| Compound | Symmetry | Functional | Volume [Å³ per atom] |
|---|---|---|---|
| Li2MnTeO6 | P-31c | r2SCAN+U | 10 |